{"formula": "tetragonal CaRh2GaGe", "sg": "I4mm, tetragonal", "xc": "r²SCAN", "DOS at E_F [per eV per atom]": 0.39}
{"formula": "monoclinic La6OsPt2Cl3", "sg": "C2/m, monoclinic", "xc": "r²SCAN+rVV10", "DOS at E_F [per eV per atom]": 0.64}
{"formula": "tetragonal Sr3Fe2O7", "sg": "I4/mmm, tetragonal", "xc": "r²SCAN+U", "DOS at E_F [per eV per atom]": 0.092}
{"formula": "orthorhombic Ti8IrSn2", "sg": "Immm, orthorhombic", "xc": "r²SCAN", "DOS at E_F [per eV per atom]": 0.82}
{"formula": "rhombohedral CaCu", "sg": "R-3m, rhombohedral", "xc": "r²SCAN+rVV10", "DOS at E_F [per eV per atom]": 0.54}
{"formula": "MnCr2IrO8", "sg": "Cmmm", "xc": "r²SCAN+U", "DOS at E_F [per eV per atom]": 0.25}
{"formula": "orthorhombic Cr5MnRh6", "sg": "Cmmm, orthorhombic", "xc": "r²SCAN", "DOS at E_F [per eV per atom]": 0.97}
{"formula": "orthorhombic CaMg5Pt2", "sg": "Immm, orthorhombic", "xc": "r²SCAN", "DOS at E_F [per eV per atom]": 0.47}
{"formula": "PdAu8Al6", "sg": "R-3", "xc": "r²SCAN", "DOS at E_F [per eV per atom]": 0.30}
{"formula": "rhombohedral Ta12W", "sg": "R-3m, rhombohedral", "xc": "r²SCAN", "DOS at E_F [per eV per atom]": 0.57}
{"formula": "LaMnS3", "sg": "Pnma", "xc": "r²SCAN", "DOS at E_F [per eV per atom]": 0.092}
{"formula": "orthorhombic CaLa2Ru6P6", "sg": "Immm, orthorhombic", "xc": "r²SCAN", "DOS at E_F [per eV per atom]": 0.42}